At the PET-OMAD-S (machine-learned potential) level, rhombohedral GaAlB2N4 (#160) ((0001) biaxial strain, ε = -1%) shows an energy relative to the unstrained cell of 2.977 meV/atom and a mean in-plane stress, positive in tension of -5.875 GPa.